Simulation summary

| Formula | Functional | Remark | Surface stress change [N/m] |
|---|---|---|---|
| ⅔ F + ⅓ N on Ge(111) at −2% strain | Our DFT code (LDA) | counted from the hydrogen-terminated face | 3.84 |
| zinc-blende SiC(111) with 66.7% Br and 33.3% Cl coverage on the Si face | VASP (PBE) | counted from the hydrogen-terminated face | -8.34 |